ZnS in P3m1, at 600 K | r²SCAN | lattice heat conductivity 11 W m⁻¹ K⁻¹ | lattice thermal conductivity κl in the absence of isotopic disorder 11 W m⁻¹ K⁻¹ | lattice thermal conductivity at a crystallite size of 100 nm 5.6 W m⁻¹ K⁻¹ | phononic thermal diffusivity 5.3 mm²/s | isochoric heat capacity Cv 2.06 MJ/(m³ K) | heat-capacity-weighted anharmonic linewidth (% of frequency) 4.1
CaIn2As2 in R-3m, T = 300 K | r2SCAN+rVV10 | lattice heat conductivity 5.5 W m⁻¹ K⁻¹ | lattice thermal conductivity κl in the absence of isotopic disorder 5.6 W m⁻¹ K⁻¹ | lattice thermal conductivity at a crystallite size of 100 nm 3.5 W m⁻¹ K⁻¹ | phononic thermal diffusivity 3.7 mm²/s | isochoric heat capacity Cv 1.50 MJ/(m³ K) | heat-capacity-weighted anharmonic linewidth (% of frequency) 1.4
BiRhSe in P2_13, T = 300 K | r²SCAN | lattice heat conductivity 10 W m⁻¹ K⁻¹ | lattice thermal conductivity κl in the absence of isotopic disorder 11 W m⁻¹ K⁻¹ | lattice thermal conductivity at a crystallite size of 100 nm 5.3 W m⁻¹ K⁻¹ | phononic thermal diffusivity 5.6 mm²/s | isochoric heat capacity Cv 1.86 MJ/(m³ K) | heat-capacity-weighted anharmonic linewidth (% of frequency) 0.35
ordered Ga0.5Al0.5F3 in R-3, T = 600 K | r²SCAN | lattice heat conductivity 6.0 W m⁻¹ K⁻¹ | lattice thermal conductivity κl in the absence of isotopic disorder 6.0 W m⁻¹ K⁻¹ | lattice thermal conductivity at a crystallite size of 100 nm 5.1 W m⁻¹ K⁻¹ | phononic thermal diffusivity 1.7 mm²/s | isochoric heat capacity Cv 3.48 MJ/(m³ K) | heat-capacity-weighted anharmonic linewidth (% of frequency) 3.5
Sr2PtSbO6 in C2/m, T = 600 K | r²SCAN | lattice heat conductivity 2.8 W m⁻¹ K⁻¹ | lattice thermal conductivity κl in the absence of isotopic disorder 2.8 W m⁻¹ K⁻¹ | lattice thermal conductivity at a crystallite size of 100 nm 2.2 W m⁻¹ K⁻¹ | phononic thermal diffusivity 1.0 mm²/s | isochoric heat capacity Cv 2.75 MJ/(m³ K) | heat-capacity-weighted anharmonic linewidth (% of frequency) 4.9
NiPdS4 in C2/c, at 600 K | r2SCAN+rVV10 | lattice heat conductivity 2.9 W m⁻¹ K⁻¹ | lattice thermal conductivity κl in the absence of isotopic disorder 2.9 W m⁻¹ K⁻¹ | lattice thermal conductivity at a crystallite size of 100 nm 2.3 W m⁻¹ K⁻¹ | phononic thermal diffusivity 1.3 mm²/s | isochoric heat capacity Cv 2.18 MJ/(m³ K) | heat-capacity-weighted anharmonic linewidth (% of frequency) 4.7
Ba2ScInS5 in Cmc21, at 300 K | r2SCAN+rVV10 | phononic part of the thermal conductivity for heat flow along the crystallographic a axis 3.3 W m⁻¹ K⁻¹ | lattice thermal conductivity κl in the b direction 1.3 W m⁻¹ K⁻¹ | κL along c 1.9 W m⁻¹ K⁻¹
NiInF6 in P-1, T = 600 K | r2SCAN+U | lattice heat conductivity 2.6 W m⁻¹ K⁻¹ | lattice thermal conductivity κl in the absence of isotopic disorder 2.6 W m⁻¹ K⁻¹ | lattice thermal conductivity at a crystallite size of 100 nm 2.3 W m⁻¹ K⁻¹ | phononic thermal diffusivity 0.83 mm²/s | isochoric heat capacity Cv 3.18 MJ/(m³ K) | heat-capacity-weighted anharmonic linewidth (% of frequency) 7.3
calcium selenate in Cmce, T = 600 K | r²SCAN | phononic part of the thermal conductivity for heat flow along the crystallographic a axis 2.1 W m⁻¹ K⁻¹ | lattice thermal conductivity κl in the b direction 1.6 W m⁻¹ K⁻¹ | κL along c 2.2 W m⁻¹ K⁻¹
V2O2(CN2) in P-3m1, at 600 K | r²SCAN | phononic part of the thermal conductivity for heat flow along the crystallographic a axis 4.8 W m⁻¹ K⁻¹ | lattice thermal conductivity κl in the b direction 4.8 W m⁻¹ K⁻¹ | κL along c 4.3 W m⁻¹ K⁻¹
Ba2NiZrS5 in Cmc2_1, T = 300 K | r2SCAN+rVV10 | lattice heat conductivity 1.9 W m⁻¹ K⁻¹ | lattice thermal conductivity κl in the absence of isotopic disorder 2.0 W m⁻¹ K⁻¹ | lattice thermal conductivity at a crystallite size of 100 nm 1.5 W m⁻¹ K⁻¹ | phononic thermal diffusivity 1.2 mm²/s | isochoric heat capacity Cv 1.57 MJ/(m³ K) | heat-capacity-weighted anharmonic linewidth (% of frequency) 2.8
GeVO4 in Cmmm, T = 600 K | r2SCAN+U | lattice heat conductivity 13 W m⁻¹ K⁻¹ | lattice thermal conductivity κl in the absence of isotopic disorder 13 W m⁻¹ K⁻¹ | lattice thermal conductivity at a crystallite size of 100 nm 9.6 W m⁻¹ K⁻¹ | phononic thermal diffusivity 3.2 mm²/s | isochoric heat capacity Cv 3.92 MJ/(m³ K) | heat-capacity-weighted anharmonic linewidth (% of frequency) 3.1
inverse spinel cobalt gallate in Imma, T = 600 K | r2SCAN+U | lattice heat conductivity 12 W m⁻¹ K⁻¹ | lattice thermal conductivity κl in the absence of isotopic disorder 12 W m⁻¹ K⁻¹ | lattice thermal conductivity at a crystallite size of 100 nm 7.1 W m⁻¹ K⁻¹ | phononic thermal diffusivity 3.3 mm²/s | isochoric heat capacity Cv 3.74 MJ/(m³ K) | heat-capacity-weighted anharmonic linewidth (% of frequency) 2.9
indium(II) sulfide in P6_3/mmc, T = 300 K | r2SCAN+rVV10 | phononic part of the thermal conductivity for heat flow along the crystallographic a axis 16 W m⁻¹ K⁻¹ | lattice thermal conductivity κl in the b direction 16 W m⁻¹ K⁻¹ | κL along c 2.2 W m⁻¹ K⁻¹
LaCo3Cr4O12 in Im-3, T = 600 K | r2SCAN+U | lattice heat conductivity 6.5 W m⁻¹ K⁻¹ | lattice thermal conductivity κl in the absence of isotopic disorder 6.6 W m⁻¹ K⁻¹ | lattice thermal conductivity at a crystallite size of 100 nm 4.7 W m⁻¹ K⁻¹ | phononic thermal diffusivity 1.7 mm²/s | isochoric heat capacity Cv 3.84 MJ/(m³ K) | heat-capacity-weighted anharmonic linewidth (% of frequency) 2.1
MgMn2SnO6 in R3, T = 300 K | r2SCAN+U | phononic part of the thermal conductivity for heat flow along the crystallographic a axis 8.7 W m⁻¹ K⁻¹ | lattice thermal conductivity κl in the b direction 8.7 W m⁻¹ K⁻¹ | κL along c 6.5 W m⁻¹ K⁻¹
calcium pentahydridoaluminate in P2_1/c, T = 300 K | r²SCAN | phononic part of the thermal conductivity for heat flow along the crystallographic a axis 5.3 W m⁻¹ K⁻¹ | lattice thermal conductivity κl in the b direction 5.0 W m⁻¹ K⁻¹ | κL along c 6.2 W m⁻¹ K⁻¹
beta-lanthanum pentaborate, T = 300 K | r²SCAN | phononic part of the thermal conductivity for heat flow along the crystallographic a axis 4.5 W m⁻¹ K⁻¹ | lattice thermal conductivity κl in the b direction 2.9 W m⁻¹ K⁻¹ | κL along c 4.1 W m⁻¹ K⁻¹
KScS2 in R-3m, T = 300 K | r²SCAN | phononic part of the thermal conductivity for heat flow along the crystallographic a axis 7.1 W m⁻¹ K⁻¹ | lattice thermal conductivity κl in the b direction 7.1 W m⁻¹ K⁻¹ | κL along c 4.2 W m⁻¹ K⁻¹
MnGeO in Imm2, T = 300 K | r²SCAN (remark: metallic, and in good metals electrons carry most of the heat; the lattice part leaves out scattering by electrons, so may be too high) | lattice heat conductivity 2.6 W m⁻¹ K⁻¹ | lattice thermal conductivity κl in the absence of isotopic disorder 2.6 W m⁻¹ K⁻¹ | lattice thermal conductivity at a crystallite size of 100 nm 2.2 W m⁻¹ K⁻¹ | phononic thermal diffusivity 0.98 mm²/s | isochoric heat capacity Cv 2.62 MJ/(m³ K) | heat-capacity-weighted anharmonic linewidth (% of frequency) 5.8
Sr3BiAlO6 in P2_1/c, T = 600 K | r²SCAN | phononic part of the thermal conductivity for heat flow along the crystallographic a axis 2.2 W m⁻¹ K⁻¹ | lattice thermal conductivity κl in the b direction 1.6 W m⁻¹ K⁻¹ | κL along c 2.3 W m⁻¹ K⁻¹
PtTe2F in C2/m, T = 600 K | r2SCAN+rVV10 | lattice thermal conductivity κl in the b direction 4.6 W m⁻¹ K⁻¹
La3BeAlS7 in P6_3, T = 600 K | r²SCAN | lattice heat conductivity 1.3 W m⁻¹ K⁻¹ | lattice thermal conductivity κl in the absence of isotopic disorder 1.3 W m⁻¹ K⁻¹ | lattice thermal conductivity at a crystallite size of 100 nm 1.0 W m⁻¹ K⁻¹ | phononic thermal diffusivity 0.71 mm²/s | isochoric heat capacity Cv 1.79 MJ/(m³ K) | heat-capacity-weighted anharmonic linewidth (% of frequency) 5.5
layered Li2MnO3 in C2/m, T = 600 K | r2SCAN+U | lattice heat conductivity 4.7 W m⁻¹ K⁻¹ | lattice thermal conductivity κl in the absence of isotopic disorder 4.7 W m⁻¹ K⁻¹ | lattice thermal conductivity at a crystallite size of 100 nm 4.1 W m⁻¹ K⁻¹ | phononic thermal diffusivity 1.0 mm²/s | isochoric heat capacity Cv 4.60 MJ/(m³ K) | heat-capacity-weighted anharmonic linewidth (% of frequency) 7.0